Computed values

hilgardite-type Eu2B5O9Br by DFT-r2SCAN => per-atom electron population of the occupied Eu(5d) states 0.8, occupied Eu 5d band center relative to the valence band maximum -6.44 eV, per-atom electron population of the occupied Eu(4f) states 7.0, occupied Eu 4f band center relative to the valence band maximum -0.14 eV, per-atom electron population of the occupied B(2p) states 1.0, occupied B 2p band center relative to the valence band maximum -9.41 eV
LaNiCuGe2 [P4/nmm, no. 129] by DFT-r2SCAN => per-atom electron population of the occupied Cu(3d) states 9.7, mean energy of the filled copper 3d states measured from the Fermi level -3.18 eV, per-atom electron population of the occupied Ge(4s) states 1.4, mean energy of the filled germanium 4s states measured from the Fermi level -8.75 eV, per-atom electron population of the occupied Ge(4p) states 3.1, mean energy of the filled germanium 4p states measured from the Fermi level -3.04 eV
Y8Sb3AsTe4 [R-3m] by r2SCAN+rVV10 => per-atom electron population of the occupied Y(4d) states 2.1, per-atom electron population of the occupied Sb(5s) states 1.5, mean energy of the filled antimony 5s states measured from the Fermi level -10.03 eV, per-atom electron population of the occupied Sb(5p) states 3.9, mean energy of the filled antimony 5p states measured from the Fermi level -3.09 eV, per-atom electron population of the occupied As(4s) states 1.5
Ba3BeON2 [P4/mmm] by DFT-r2SCAN => per-atom electron population of the occupied Ba(5p) states 5.9, occupied Ba 5p band center relative to the valence band maximum -12.74 eV, per-atom electron population of the occupied O(2p) states 5.3, occupied O 2p band center relative to the valence band maximum -2.89 eV, per-atom electron population of the occupied N(2p) states 4.6, occupied N 2p band center relative to the valence band maximum -1.55 eV
MnPdAuIn [F-43m] by DFT-r2SCAN => per-atom electron population of the occupied Mn(3d) states 5.4, mean energy of the filled manganese 3d states measured from the Fermi level -3.53 eV, per-atom electron population of the occupied Pd(4d) states 9.4, mean energy of the filled palladium 4d states measured from the Fermi level -3.11 eV, per-atom electron population of the occupied Au(5d) states 9.6, mean energy of the filled gold 5d states measured from the Fermi level -5.33 eV
CsMo3O9 [C2/m, no. 12] by r2SCAN+U => per-atom electron population of the occupied Cs(5p) states 6.0, occupied Cs 5p band center relative to the valence band maximum -7.35 eV, per-atom electron population of the occupied Mo(4d) states 3.4, occupied Mo 4d band center relative to the valence band maximum -5.42 eV, per-atom electron population of the occupied O(2p) states 4.7, occupied O 2p band center relative to the valence band maximum -4.06 eV
Sc2TiRh5B2 [P4/mbm, no. 127] by DFT-r2SCAN => per-atom electron population of the occupied Sc(3d) states 1.7, mean energy of the filled scandium 3d states measured from the Fermi level -2.95 eV, per-atom electron population of the occupied Ti(3d) states 2.7, mean energy of the filled titanium 3d states measured from the Fermi level -2.77 eV, per-atom electron population of the occupied Rh(4d) states 8.2, mean energy of the filled rhodium 4d states measured from the Fermi level -3.49 eV
SrIn6Ga2 [P4/mmm, no. 123] by DFT-r2SCAN => per-atom electron population of the occupied Ga(4p) states 2.4, mean energy of the filled gallium 4p states measured from the Fermi level -2.99 eV
CaIr2Ge2 [P4/nmm, no. 129] by DFT-r2SCAN => per-atom electron population of the occupied Ir(5d) states 8.2, mean energy of the filled iridium 5d states measured from the Fermi level -3.08 eV, per-atom electron population of the occupied Ge(4s) states 1.5, mean energy of the filled germanium 4s states measured from the Fermi level -9.55 eV, per-atom electron population of the occupied Ge(4p) states 2.9, mean energy of the filled germanium 4p states measured from the Fermi level -4.18 eV
SbO2H5Cl6 [C2/c] by r2SCAN+rVV10 => per-atom electron population of the occupied Sb(5s) states 1.3, occupied Sb 5s band center relative to the valence band maximum -10.14 eV, per-atom electron population of the occupied Sb(5p) states 1.4, occupied Sb 5p band center relative to the valence band maximum -3.94 eV, per-atom electron population of the occupied O(2p) states 4.9, occupied O 2p band center relative to the valence band maximum -5.15 eV
MgMnGaO4 [P4122] by r2SCAN+U => per-atom electron population of the occupied Mn(3d) states 4.9, occupied Mn 3d band center relative to the valence band maximum -3.87 eV, per-atom electron population of the occupied Ga(4s) states 0.5, occupied Ga 4s band center relative to the valence band maximum -6.88 eV, per-atom electron population of the occupied Ga(4p) states 0.7, occupied Ga 4p band center relative to the valence band maximum -4.82 eV
BaIn4Sn2 [Cmmm] by DFT-r2SCAN => per-atom electron population of the occupied Ba(5p) states 6.0, mean energy of the filled barium 5p states measured from the Fermi level -14.59 eV, per-atom electron population of the occupied In(5s) states 1.3, mean energy of the filled indium 5s states measured from the Fermi level -4.84 eV, per-atom electron population of the occupied In(5p) states 1.8, mean energy of the filled indium 5p states measured from the Fermi level -3.54 eV
SrSbO2F [P21/m] by DFT-r2SCAN => per-atom electron population of the occupied F(2p) states 5.8, occupied F 2p band center relative to the valence band maximum -3.50 eV
UV3O10 [P-1, no. 2] by r2SCAN+U => per-atom electron population of the occupied U(6d) states 1.6, occupied U 6d band center relative to the valence band maximum -4.42 eV, per-atom electron population of the occupied U(5f) states 2.6, occupied U 5f band center relative to the valence band maximum -2.87 eV, per-atom electron population of the occupied V(3d) states 2.8, occupied V 3d band center relative to the valence band maximum -4.59 eV
La2CoNi [P21/m, no. 11] by DFT-r2SCAN => per-atom electron population of the occupied La(5d) states 2.4, mean energy of the filled lanthanum 5d states measured from the Fermi level -1.78 eV, per-atom electron population of the occupied La(4f) states 0.2, mean energy of the filled lanthanum 4f states measured from the Fermi level -1.42 eV, per-atom electron population of the occupied Co(3d) states 7.8, mean energy of the filled cobalt 3d states measured from the Fermi level -1.85 eV
BaPdInSi2 [I4mm, no. 107] by DFT-r2SCAN => per-atom electron population of the occupied Ba(5p) states 5.9, mean energy of the filled barium 5p states measured from the Fermi level -13.29 eV, per-atom electron population of the occupied Pd(4d) states 9.3, mean energy of the filled palladium 4d states measured from the Fermi level -3.69 eV, per-atom electron population of the occupied In(5s) states 1.3, mean energy of the filled indium 5s states measured from the Fermi level -5.36 eV
ordered LaCu2Ga1.5Al0.5 [P-4m2, no. 115] by DFT-r2SCAN => per-atom electron population of the occupied Ga(4s) states 1.3, mean energy of the filled gallium 4s states measured from the Fermi level -6.34 eV, per-atom electron population of the occupied Ga(4p) states 2.5, mean energy of the filled gallium 4p states measured from the Fermi level -2.38 eV, per-atom electron population of the occupied Al(3p) states 2.3, mean energy of the filled aluminum 3p states measured from the Fermi level -2.81 eV
TlTiWO5F [Ima2, no. 46] by DFT-r2SCAN => per-atom electron population of the occupied Tl(6s) states 1.9, occupied Tl 6s band center relative to the valence band maximum -2.32 eV, per-atom electron population of the occupied Tl(6p) states 0.4, occupied Tl 6p band center relative to the valence band maximum -2.23 eV, per-atom electron population of the occupied Ti(3d) states 1.9, occupied Ti 3d band center relative to the valence band maximum -3.09 eV
CaGaSi [P63/mmc] by DFT-r2SCAN => per-atom electron population of the occupied Ga(4s) states 1.1, mean energy of the filled gallium 4s states measured from the Fermi level -7.87 eV, per-atom electron population of the occupied Ga(4p) states 2.7, mean energy of the filled gallium 4p states measured from the Fermi level -3.64 eV, per-atom electron population of the occupied Si(3p) states 3.3, mean energy of the filled silicon 3p states measured from the Fermi level -3.38 eV
BaBi(PO4)2 [P-3, no. 147] by DFT-r2SCAN => per-atom electron population of the occupied Ba(5p) states 6.0, occupied Ba 5p band center relative to the valence band maximum -10.90 eV, per-atom electron population of the occupied Bi(6s) states 1.6, occupied Bi 6s band center relative to the valence band maximum -8.40 eV, per-atom electron population of the occupied Bi(6p) states 1.2, occupied Bi 6p band center relative to the valence band maximum -5.73 eV
CZTS [Pmn21, no. 31] by DFT-r2SCAN => per-atom electron population of the occupied Cu(3d) states 9.8, occupied Cu 3d band center relative to the valence band maximum -1.88 eV, per-atom electron population of the occupied Zn(3d) states 10, occupied Zn 3d band center relative to the valence band maximum -7.43 eV, per-atom electron population of the occupied Sn(5s) states 1.2, occupied Sn 5s band center relative to the valence band maximum -9.29 eV
Zr4FeIr [I422] by DFT-r2SCAN => per-atom electron population of the occupied Zr(4d) states 3.1, mean energy of the filled zirconium 4d states measured from the Fermi level -1.84 eV, per-atom electron population of the occupied Fe(3d) states 6.9, mean energy of the filled iron 3d states measured from the Fermi level -1.88 eV, per-atom electron population of the occupied Ir(5d) states 7.9, mean energy of the filled iridium 5d states measured from the Fermi level -3.60 eV
MoAlP [I4mm, no. 107] by DFT-r2SCAN => per-atom electron population of the occupied Mo(4d) states 5.7, mean energy of the filled molybdenum 4d states measured from the Fermi level -3.15 eV, per-atom electron population of the occupied Al(3p) states 2.0, per-atom electron population of the occupied P(3p) states 3.4, mean energy of the filled phosphorus 3p states measured from the Fermi level -5.34 eV
CeB2O4F [Pbca, no. 61] by r2SCAN+U => per-atom electron population of the occupied Ce(5d) states 1.0, occupied Ce 5d band center relative to the valence band maximum -5.64 eV, per-atom electron population of the occupied Ce(4f) states 1.2, occupied Ce 4f band center relative to the valence band maximum -0.27 eV, per-atom electron population of the occupied B(2p) states 1.1, occupied B 2p band center relative to the valence band maximum -7.58 eV
ZrTi2Ni3PdAs4 [Pm, no. 6] by DFT-r2SCAN => per-atom electron population of the occupied Zr(4d) states 3.1, mean energy of the filled zirconium 4d states measured from the Fermi level -3.18 eV, per-atom electron population of the occupied Ti(3d) states 3.0, mean energy of the filled titanium 3d states measured from the Fermi level -2.34 eV, per-atom electron population of the occupied Ni(3d) states 8.9, mean energy of the filled nickel 3d states measured from the Fermi level -2.31 eV
NaHfO(PO4) [C2/c, no. 15] by DFT-r2SCAN => per-atom electron population of the occupied Hf(5d) states 1.7, occupied Hf 5d band center relative to the valence band maximum -3.35 eV, per-atom electron population of the occupied P(3p) states 1.0, occupied P 3p band center relative to the valence band maximum -5.60 eV, per-atom electron population of the occupied O(2p) states 5.0, occupied O 2p band center relative to the valence band maximum -2.80 eV
ordered Mg0.5Zn0.5Se0.5S0.5 [R3m, no. 160] by DFT-r2SCAN => per-atom electron population of the occupied Zn(3d) states 10, occupied Zn 3d band center relative to the valence band maximum -6.06 eV, per-atom electron population of the occupied Se(4p) states 5.2, occupied Se 4p band center relative to the valence band maximum -2.02 eV, per-atom electron population of the occupied S(3p) states 5.4, occupied S 3p band center relative to the valence band maximum -2.35 eV
Ba2Pd6P3 [P-62m, no. 189] by DFT-r2SCAN => per-atom electron population of the occupied Ba(5p) states 6.0, mean energy of the filled barium 5p states measured from the Fermi level -13.10 eV, per-atom electron population of the occupied Pd(4d) states 9.3, mean energy of the filled palladium 4d states measured from the Fermi level -3.00 eV, per-atom electron population of the occupied P(3p) states 3.9, mean energy of the filled phosphorus 3p states measured from the Fermi level -3.64 eV
LaSbP2 [Cm, no. 8] by DFT-r2SCAN => per-atom electron population of the occupied P(3p) states 3.7, mean energy of the filled phosphorus 3p states measured from the Fermi level -2.69 eV
6H-perovskite Ba3CoSb2O9 by r2SCAN+U => per-atom electron population of the occupied Ba(5p) states 5.9, occupied Ba 5p band center relative to the valence band maximum -11.20 eV, per-atom electron population of the occupied Co(3d) states 7.1, occupied Co 3d band center relative to the valence band maximum -2.45 eV, per-atom electron population of the occupied Sb(5s) states 0.7, occupied Sb 5s band center relative to the valence band maximum -8.25 eV
Li2BeSiO4 [C2221] by DFT-r2SCAN => per-atom electron population of the occupied Si(3p) states 0.9, occupied Si 3p band center relative to the valence band maximum -3.98 eV, per-atom electron population of the occupied O(2p) states 5.2, occupied O 2p band center relative to the valence band maximum -2.32 eV
Sb3O2S3 [I4/mmm, no. 139] by r2SCAN+rVV10 => per-atom electron population of the occupied Sb(5s) states 1.8, mean energy of the filled antimony 5s states measured from the Fermi level -8.56 eV, per-atom electron population of the occupied Sb(5p) states 1.7, mean energy of the filled antimony 5p states measured from the Fermi level -5.19 eV, per-atom electron population of the occupied O(2p) states 4.9, mean energy of the filled oxygen 2p states measured from the Fermi level -5.44 eV